Calculated properties

InSCl (P2<sub>1</sub>/m) was studied in TASK, where its calculated band gap equals 3.65 eV.
KLaGe2O6 (Imm2) was studied in DFT-HSE06, where its calculated band gap equals 2.25 eV.
Li<sub>4</sub>Sr<sub>3</sub>SnPbN<sub>6</sub> (Cm) (lattice fixed to that of Li<sub>4</sub>Sr<sub>3</sub>SnGeN<sub>6</sub>) was studied in DFT-HSE06, where its calculated band gap equals 2.33 eV.
Within DFT-PBEsol, CsNaLiTaS<sub>4</sub> (I-4) is found to have a calculated band gap of 2.50 eV.
TiTaSb (I4/mmm) (under +3.6% shear between [001] and [110]) was studied in r²SCAN+SOC, where its calculated band gap equals 0.00 eV.
Within MS-B86bl, ZrMo<sub>2</sub>N (P4/nmm) (lattice fixed to that of ZrNb<sub>2</sub>N) is found to have a calculated band gap of 0.00 eV.
Within GW (G₀W₀@HSE06), ordered Sc<sub>0.5</sub>Al<sub>0.5</sub>N (P3m1) (at 10 GPa) is found to have a calculated band gap of 3.49 eV.
PtS-type platinous oxide was studied in DFT-HSE06, where its calculated band gap equals 0.97 eV. When PtO (phase not stated) is measured, the band gap is 1.3 eV (anodic passive film on the metal).
Mg<sub>2</sub>CoPtSb<sub>2</sub> (P-4m2) was studied in DFT-r2SCAN, where its calculated band gap equals 0.00 eV.
La2ScAu (P4mm) was studied in DFT-HSE06 (remark: doubtful: it relaxed to a cell whose proportions differ from the given one's by over 8%), where its calculated band gap equals 0.00 eV.
Fe<sub>3</sub>PtB<sub>2</sub> (Fmm2) (lattice fixed to that of Fe<sub>3</sub>NiB<sub>2</sub>) was studied in PBEsol+DMFT, where its calculated band gap equals 0.00 eV.
HfW (P4/nmm) was studied in HSE12s, where its calculated band gap equals 0.00 eV.